Calculated properties

With GGA-PBEsol, we obtain for ordered NbAs0.125P0.875 [No. 35] (at a pressure of 3 GPa) (remark: without LO-TO splitting) a highest zone-center phonon frequency of 418 cm⁻¹.